Computed values

r2SCAN+rVV10 on rev-vdW-DF2 geometries predicts that an ordered monolayer of the phosphonic acid C6H7O3P (R-PO(OH)2 → RPO3* + H2, R = phenyl) on bare Cu(100) (5.26 molecules per nm², 2 per cell) (remark: not checked against measurements) has a reaction energy per molecule relative to the uncoated surface and gas-phase molecules (negative = favorable) of -1.07 eV and a bare-substrate work function of 4.66 eV.